Simulation summary

Formula  Space group  System  Functional  Result
(11-20)-oriented rhombohedral AlGaO3 surface  No. 161  4.9 Å slab  DFT-PBEsol  average nearest-neighbor distance 1.834 Å; film thickness t from the outermost nuclear positions 4.258 Å; min. internuclear distance 1.758 Å
(10-10)-oriented rhombohedral Hf2CH surface  No. 166  5.7 Å slab  DFT-PBEsol  electronic density of states near the Fermi level (within about 0.2 eV) 0.556 states/eV per atom